First-principles data

crystal, system, theory, remark, "core-level N 1s binding energy (from the vacuum level of the adsorbate-free surface, calibrated to one measured line) [eV]", core-level N 1s binding-energy shift (relative to the substrate's own line) [eV]
clean β-Si3N4(10-10) surface, "surface N atom (bonded to 3 Si; 2.0 Å below the adsorbate-free surface's top heavy atom; one of 2 alike) beside reacted AlMe3 (split into CH3Al (on N) and 2 × CH3 (on Si)), surface coverage 0.76 nm⁻²", PBEsol ΔSCF on r2SCAN+rVV10 geometries, "its lab check passed, but had no case like this; other products may be lower", 403.51, -0.15